crystal	symmetry	functional	result
RbCuS	Cmcm	DFT-HSE06	calculated direct gap E_g^dir 2.92 eV; ρ 2.83 g/cm^3; energy above the convex hull of competing phases 10 meV atom⁻¹
NaAgI2	P3m1	DFT-HSE06	calculated direct gap E_g^dir 3.08 eV
CeThO4	I41/amd	DFT-HSE06	calculated direct gap E_g^dir 3.52 eV
LiBiS2	R-3m	DFT-HSE06	calculated direct gap E_g^dir 2.02 eV
LiZr2N3	C2/m	DFT-HSE06	calculated direct gap E_g^dir 1.73 eV
RaPbW2O8	I-4	DFT-HSE06	calculated direct gap E_g^dir 5.26 eV
ordered Na0.5Li0.5S	P63/mmc	DFT-HSE06	calculated direct gap E_g^dir 1.99 eV
BiAlBr6	R3	DFT-HSE06	calculated direct gap E_g^dir 4.14 eV
GeBrF	P212121	DFT-HSE06	calculated direct gap E_g^dir 4.37 eV
Tl4SeCl2	Cc	DFT-HSE06	calculated direct gap E_g^dir 1.78 eV
CuNBr	P-3m1	DFT-HSE06	calculated direct gap E_g^dir 3.32 eV
cubic chromium mononitride	-	DFT-HSE06	calculated direct gap E_g^dir 1.87 eV
Pb2(BO3)I	P321	DFT-HSE06	calculated direct gap E_g^dir 4.04 eV
NH4(Cl2)Cl	P4/nmm	DFT-HSE06	calculated direct gap E_g^dir 3.69 eV
half-Heusler ScNiBi	F-43m	DFT-HSE06	calculated direct gap E_g^dir 1.33 eV
Pb2Pt3Se6	P3m1	DFT-HSE06	calculated direct gap E_g^dir 0.88 eV; ρ 8.62 g/cm^3; energy above the convex hull of competing phases 65 meV atom⁻¹
BiClF2	P-3m1	r2SCAN+rVV10	calculated direct gap E_g^dir 3.14 eV
MgGaGeN3	P21	DFT-HSE06	calculated direct gap E_g^dir 3.81 eV; ρ 4.98 g/cm^3
SnAs2O6	P-31m	DFT-HSE06	calculated direct gap E_g^dir 3.36 eV; ρ 5.43 g/cm^3; energy above the convex hull of competing phases 163 meV atom⁻¹
Y2SiCl2	P-3m1	DFT-HSE06	calculated direct gap E_g^dir 0.81 eV
Mo3O9·H2O	Cm	DFT-HSE06	calculated direct gap E_g^dir 3.78 eV
BaTi2O5 (barium dititanate)	C2/m	DFT-HSE06	calculated direct gap E_g^dir 3.91 eV
Rb3NaPb4O6	R3	DFT-HSE06	calculated direct gap E_g^dir 2.54 eV
Ba2ZrN2Cl2	I4/mmm	DFT-HSE06	calculated direct gap E_g^dir 1.99 eV